Simulation summary

When SiNi₃Ge₂ (P3m1, no. 156) is calculated with DFT (r2SCAN) (remark: doubtful: it includes the strain energy of another functional's geometry), the formation energy is -0.1 eV per atom.